Computed values

Calculations on Al3Co4Si4 (space group I-43m) with PBEsol (remark: doubtful: the cell is unstable against strain in DFT) yield an elastic tensor component C11 of 97.78 GPa, an elastic tensor component C12 of 168.9 GPa and an elastic tensor component C44 of -60.06 GPa.

With HSE06, we obtain for Ge2N2S (space group I4/mmm) (remark: doubtful: the cell is unstable against strain in DFT) an elastic tensor component C11 of 169.4 GPa, an elastic tensor component C12 of 232.7 GPa, an elastic tensor component C13 of 38.60 GPa, an elastic tensor component C33 of 365.5 GPa and an elastic tensor component C44 of 32.29 GPa.

With MACE-MPA-0 (machine-learned potential), we obtain for TiPH (space group F-43m) an elastic tensor component C11 of 107.6 GPa, an elastic tensor component C12 of 85.44 GPa and an elastic tensor component C44 of -130.9 GPa.

With MACE-MPA-0 (machine-learned potential), we obtain for Mn2Pb (space group P63/mmc) an elastic tensor component C11 of 56.98 GPa, an elastic tensor component C12 of 110.0 GPa, an elastic tensor component C13 of 30.88 GPa, an elastic tensor component C33 of 144.1 GPa, an elastic tensor component C44 of 22.10 GPa and a highest Γ-point phonon frequency of the simulation cell of 176.5 cm-1.

With PBEsol, we obtain for CuAgSO4 (space group I-4) (remark: doubtful: the cell is unstable against strain in DFT) an elastic tensor component C11 of 31.79 GPa, an elastic tensor component C12 of 185.3 GPa, an elastic tensor component C13 of 47.55 GPa, an elastic tensor component C33 of 46.70 GPa and an elastic tensor component C44 of 18.22 GPa.

Calculations on PbHgBe2Te4 (space group P3m1) with PET-MAD-S 1.6 (machine-learned potential) yield an elastic tensor component C11 of 56.66 GPa, an elastic tensor component C12 of 21.26 GPa, an elastic tensor component C13 of 27.53 GPa, an elastic tensor component C33 of 81.32 GPa and an elastic tensor component C44 of -11.30 GPa.

With PET-OMAD-S (machine-learned potential), we obtain for YCuSTe (space group R-3m) an elastic tensor component C11 of 91.95 GPa, an elastic tensor component C12 of 61.64 GPa, an elastic tensor component C13 of 49.13 GPa, an elastic tensor component C33 of 99.27 GPa and an elastic tensor component C44 of -117.0 GPa.

With PBEsol, we obtain for Pt3In4 (space group R-3m) (remark: doubtful: the cell is unstable against strain in DFT) an elastic tensor component C11 of 165.2 GPa, an elastic tensor component C12 of 134.2 GPa, an elastic tensor component C13 of 97.88 GPa, an elastic tensor component C33 of 190.4 GPa and an elastic tensor component C44 of 21.06 GPa.